DFT results

Crystal & Space group & Method & Formation energy referenced to the Pmm2 phases of CdHgZn2Se2Te2 and BeHgZn2Se2Te2 [meV per atom] \\
\hline
orthorhombic BeCdHg2Zn4Se4Te4 & Fmm2, no. 42 & DFT-PBEsol & 3.611 \\